Calculated properties

HSE06 hybrid DFT predicts that TiIrGeSi (Cmmm) (remark: doubtful: it relaxed to a cell whose proportions differ from the given one's by over 8%) has a volume of 14 Å³ per atom. TASK gives ZnGa₂SnN₄ (I4̄2m) a hole mass (harmonic mean over directions) of 0.346 m_e.